ZrNbSb (Pnma), (100) surface, 7.3 Å film | DFT (r2SCAN) | E_surf 2.17 J m⁻²
Nb₂RuAl₃ (P6₃/mmc), (101̄0)-oriented surface, film thickness 13.4 Å | r2SCAN+SOC (remark: doubtful: it includes the strain energy of another functional's geometry) | E_surf 1.90 J m⁻²
Ag₂SnSTe₂ (Cmc2₁), (100)-oriented surface, film thickness 19.9 Å | DFT (r2SCAN) | E_surf 0.12 J m⁻²
Pt₅Cu₄ (I4/mmm), (100)-oriented surface, film thickness 4.0 Å | hybrid DFT (HSE06) (remark: doubtful: it includes the strain energy of another functional's geometry) | E_surf 1.73 J m⁻²
Ti₂V₂CN₃ (R3̄m), (112̄0)-oriented surface, film thickness 4.4 Å | DFT-PBEsol | E_surf 2.97 J m⁻²
TiPd₄Ni₃Ge₄ (P4̄2m), (001)-oriented surface, film thickness 19.2 Å | DFT-PBEsol | E_surf 0.95 J m⁻²
Ni₃Sn₂Sb₂ (Cm), (010)-oriented surface, film thickness 4.0 Å | DFT (r2SCAN) | E_surf 0.89 J m⁻²
Ti₂V₂C₃ (C2/m), (010)-oriented surface, film thickness 6.0 Å | DFT (r2SCAN) (remark: doubtful: it includes the strain energy of another functional's geometry) | E_surf 3.52 J m⁻²